First-principles data

monoclinic ZrO2 in P2_1/c, F incorporated on the O sublattice next to Y incorporated on the Zr sublattice (FO–YZr), charge -1, spin 1/2, on the O site with 3 Zr at a mean 2.09 Å, about C1 symmetry, nucleus: Zr with 7 O at 2.06 to 2.25 Å, 3.4 Å from the atom with the most spin
functional: DD-PBE0 on HSE06 geometries
remark: hardly checked against measurements for such a metal; much of the isotropic part may be the PAW potential's error; the isotropic part is numerically unsure by about 3 MHz; the orbital term is left out, and may be large; the isotropic part lacks core polarization
isotropic ⁹¹Zr HFCC: -4.12 MHz

Ta substituting for Al at the Σ5 (310)[001] symmetric tilt grain boundary in L12 Al3Sc, substituting on the most open Al site, one solute atom per 1.06 nm²
functional: r²SCAN
remark: not checked against measurements
segregation energy relative to a substitutional site in bulk Al3Sc (negative = favorable segregation): 0.10 eV

amorphous indium zinc oxide with an atomic In:Zn ratio of 1:3, In atom (bonded to 5 O; 3.85 Å from the defect) at an O vacancy holding one H (charge -1; as H on metal; the missing O was bonded to 3 In and 1 Zn; nearest metals In at 1.6 Å, In at 2.0 Å, Zn at 2.3 Å, In at 2.7 Å and In at 3.6 Å)
functional: LAK on r2SCAN geometries
remark: such values missed their lab check, which had only other elements; a learned potential made the glass; it may ionize in a larger cell; metals trap two of the electrons, and in HSE06 such forms are almost never as stable as charge +1
QCC C_Q for In-115: 221 MHz

a parallel bilayer of GaSe-type InS sliding from AbbA BccB to AbbA CaaC stacking, sites lettered from the bottom, anions in capitals
functional: rev-vdW-DF2
remark: not checked against measurements
fixed lattice constant (a = a_monolayer): 3.880 Å
change in the electrostatic potential jump, upper minus lower vacuum: -19.2 mV
out-of-plane 2D switchable polarisation (magnitude of ΔPz/2): 0.085 pC/m
maximum lateral force per unit area during interlayer sliding: 343 MPa
2D elastic stiffness constant C11 of the monolayer: 59.4 N/m
2D elastic stiffness constant C12 of the monolayer: 16.8 N/m